Calculated properties

Crystal; Case; Method; Remark; Result
a Ga vacancy with added 3 H near the interface of amorphous SiO2 on amorphous InGaZnO4; 2.6 Å into the amorphous InGaZnO4 from interface 1; HSE06; "one site in one model; the passivant doesn't stay bonded at the defect"; "net spin polarization N↑ − N↓ in charge state +6 2 μB; highest Hirshfeld atomic spin density, on O, q = +6 0.83 μB"
an O vacancy near the interface of SiO2 on Si3N4 (model 2); 3.2 Å into the amorphous SiO2 from interface 1, at a site bonded to 2 Si; HSE06; one site in one model; "net spin polarization N↑ − N↓ in charge state +2 0.00 μB; minimum silicon–silicon separation across the vacancy in the +2 charge state 4.60 angstrom"
O_i close to the Si(001)–Si4O5N2 boundary; 1.4 Å into the Si from interface 1, bonded to 2 Si at charge 0; HSE06; "one site in one model; the defect moves or rebonds away from this site"; "net spin polarization N↑ − N↓ in charge state 0 0.00 μB; closest-neighbor bond length of the O atom, to Si, charge state 0 1.631 angstrom; Q(O) from IAO analysis, charge state 0 -0.89 e"
NH2-treated Si dangling bond (N3 back-bonded) near the Si3N4/GaN interface on the polar faces; 5.1 Å deep in a-Si3N4 on N-face GaN (000-1), interface 2; HSE06; one site in one model; net spin polarization N↑ − N↓ in charge state 0 0.00 μB
NH-decorated O vacancy near the interface of amorphous SiO2 on a β-Ga2O3(-201) substrate; 1.0 Å into β-Ga2O3 from interface 1; HSE06; "one site in one model; the passivant doesn't stay bonded at the defect"; "net spin polarization N↑ − N↓ in charge state +4 2 μB; highest Hirshfeld atomic spin density, on N, q = +4 1.01 μB"
O dangling bond (backed by three Hf) with added H near the interface of amorphous HfO2 on monolayer MoS2; distance from interface 2 into the amorphous HfO2: 1.5 Å; HSE06+D3(BJ); one site in one model; net spin polarization N↑ − N↓ in charge state 0 0.00 μB
silicon vacancy (V_Si) near the interface of SiO2 with (001)-oriented Si0.75Ge0.25 coherently strained to silicon; depth in Si0.75Ge0.25 = 3.5 Å relative to interface 1, first-shell neighbours 1×Ge, 3×Si; HSE06; one site in one model; "net spin polarization N↑ − N↓ in charge state -2 0.00 μB; minimum silicon–silicon separation across the vacancy in the -2 charge state 2.63 angstrom"
single Br atom on free-standing single-layer 1H-MoS2 with a monovacancy in the upper S plane; at the transition state for permeation; HSE06-D3(BJ) on r²SCAN+rVV10 geometries; bonds of the sheet break open; "total spin magnetic moment 1 μB; magnitude of the largest atomic moment opposing the main one, in its PAW sphere 0.61 μB; magnitude of the largest atomic moment in its PAW sphere 0.83 μB; calculated Eg at Γ (80-atom periodic sheet) 0.76 eV"
extra O atom at an interstitial site near the amorphous Al2O3/amorphous InGaZn4O7 interface; interface 1, depth 5.7 Å into a-InGaZn4O7, CN(Ga) = 1 and CN(Zn) = 2 for charge +1, CN(Ga) = 3 for charge -2; HSE06; "one site in one model; the defect moves or rebonds away from this site"; "net spin polarization N↑ − N↓ in charge state +1 1 μB; closest-neighbor bond length of the O atom, to Ga, charge state +1 1.791 angstrom; Q(O) from IAO analysis, charge state +1 -1.12 e; highest Hirshfeld atomic spin density, on O, q = +1 0.48 μB"
O_i near the Al2O3/GaAs(001) interface with Ga termination; 0.5 Å into the GaAs from interface 2, the lower cation-terminated (001) face of GaAs against Al2O3, bonded to 1 As + 1 Ga at charge 0, bonded to 1 Al + 2 Ga at charge -2; HSE06; "one site in one model; its depth differs with its charge"; "net spin polarization N↑ − N↓ in charge state -1 1 μB; closest-neighbor bond length of the O atom, to Al, charge state -1 1.821 angstrom; Q(O) from IAO analysis, charge state -1 -0.82 e; highest Hirshfeld atomic spin density, on As, q = -1 0.62 μB"
Al substituting for Zr near the a-ZrO2/a-Al2O3 interface; 7-coordinated site (all O) in amorphous ZrO2, 0.7 Å away from interface 1; HSE06; one site in one model; "net spin polarization N↑ − N↓ in charge state +1 0.00 μB; closest-neighbor bond length of the Al atom, to O, charge state +1 1.776 angstrom; Q(Al) from IAO analysis, charge state +1 1.25 e"
Ga dangling bond (backed by two As and one O) with added O near the interface of Al2O3 on cation-terminated In0.5Ga0.5As(001); distance into In0.5Ga0.5As from interface 1: 0.4 Å (upper cation-terminated (001) face of In0.5Ga0.5As, Al2O3 overlayer); HSE06; "one site in one model; the passivant also bonds to other atoms"; "net spin polarization N↑ − N↓ in charge state 0 1 μB; closest-neighbor bond length of the O atom, to Al, charge state 0 1.753 angstrom; Q(O) from IAO analysis, charge state 0 -0.88 e; highest Hirshfeld atomic spin density, on As, q = 0 0.45 μB"
H_i close to the Si(001)–Si2N2O boundary; 8.4 Å from interface 1 into the Si, q = +1: bonded to 2 Si, q = -1: bonded to 1 Si; HSE06; one site in one model; "net spin polarization N↑ − N↓ in charge state 0 1 μB; closest-neighbor bond length of the H atom, to Si, charge state 0 1.629 angstrom; Q(H) from IAO analysis, charge state 0 -0.11 e; highest Hirshfeld atomic spin density, on Si, q = 0 0.17 μB"
a Si vacancy with added H near the interface of pseudomorphic Si0.5Ge0.5 on Si(001); 3.4 Å into the Si from interface 1; HSE06; one site in one model; "net spin polarization N↑ − N↓ in charge state 0 1 μB; closest-neighbor bond length of the H atom, to Si, charge state 0 1.488 angstrom; Q(H) from IAO analysis, charge state 0 -0.09 e; highest Hirshfeld atomic spin density, on Si, q = 0 0.45 μB"
1H-MoSe2 monolayer (free-standing) with one upper-face Se replaced by O, plus one Ar atom; in the upper-side physisorption well; r²SCAN+rVV10; -; total spin magnetic moment 0.00 μB
one C atom on free-standing graphene with a divacancy rebuilt as three pentagons and three heptagons; at its landing site; r²SCAN+rVV10; "bonds of the sheet break open; the spin state depends on the k-mesh"; total spin magnetic moment 0.99 μB